Ir4CoAl5 (P4/mmm) was studied in PBEsol, where its lattice parameter a equals 2.964 Å, its c-axis lattice parameter equals 14.74 Å, its calculated density equals 12.34 g/cm³, its mean nearest-neighbour distance equals 2.546 Å and its minimum nearest-neighbour distance equals 2.481 Å. Within WC, S substituting for O in KTlO2 (R-3m) (1 in 26) (remark: doubtful: it includes the strain energy of another functional's geometry) is found to have a substitution energy of 1.80 eV. Within r2SCAN, the (11-20) surface of Ti4InSnC2 (P-6m2) (4.7 Å film) is found to have a workfunction of 3.68 eV. Hf3TiSe8 (R-3m) was studied in sX-LDA, where its theoretical max. energy gap near EF equals 0.396 eV and its theoretical E_gap (HOMO-LUMO) equals 0.396 eV. Na5CuAs2 (C2/m) was studied in r2SCAN, where its median photon energy hν for optical transitions equals 3.628 eV. KSnH (Ama2) was studied in HSE06, where its theoretical direct band gap equals 0.962 eV. Within PET-OMAD-S (machine-learned potential), Pb substituting for Al in Sc6Al2N (Fm-3m) (1 in 8) is found to have a substitution energy of -0.34 eV. Within PET-OMat-S (machine-learned potential), Tl2MnBr2Cl4 (I4/mmm) is found to have a Γ-point frequency of the computational cell's topmost phonon branch of 332.1 cm^-1 and a ΔH_mix relative to Tl2MnBr6 (Fm-3m) and Tl2MnCl6 (Fm-3m) of -0.577 meV atom⁻¹. The point defect Ga_Ge in HfPtGe (Pnma) (1-in-8 replacement) was studied in HSE06, where its theoretical E_gap (HOMO-LUMO) equals 0.000 eV. Within HLE17, the point defect Vac_Cs (q = 0) in Cs2K2HgAs2 (R-3m) (28-atom supercell) (remark: doubtful) is found to have a net spin magnetization integrated over the cell of 0.996 μ_B. Within MACE-MPA-0 (machine-learned potential), CoPtNi2 (I-4m2) is found to have a heat of formation of -0.08 eV per atom. Within PBEsol, LaY2In3 (P4/mmm) is found to have a B0 of 61 GPa.